First-principles data

Calculations on an O atom (bonded to 3 In and 1 Zn; 2.65 Å from the defect) at interstitial H (charge -1; as H on metal; nearest metals In at 2.0 Å, In at 2.0 Å, Zn at 2.4 Å, Zn at 2.9 Å and In at 3.1 Å) in InGaZnO4 in a low-density amorphous state at 5.53 g/cm³ with HSE06 on r2SCAN geometries (remark: such values missed their lab check; a learned potential made the glass; usually not the lowest form at this charge) yield a ¹⁷O quadrupole coupling C_Q (eQV_zz/h) of 2.05 MHz.